Crystal; Space group; Functional; Heat of formation [eV per atom]
tetragonal Cu2WTi3; P4/mmm, #123; DFT-PBEsol; -0.06